First-principles data

According to DFT (PBEsol), monoclinic Na2LuScTe4 (P2/m) has an avg. NN distance at the Lu site (6 neighbors) of 2.993 Å.
According to DFT (PBEsol), monoclinic GdY3Lu4O12 (Pm) has an avg. NN distance at the Lu site (6 neighbors) of 2.198 Å.
According to r2SCAN meta-GGA, monoclinic LuSe2 (C2/m) has an avg. NN distance at the Lu site (6 neighbors) of 2.819 Å.
According to r2SCAN meta-GGA, M'-LuTaO4 has an avg. NN distance at the Lu site (6 neighbors) of 2.278 Å.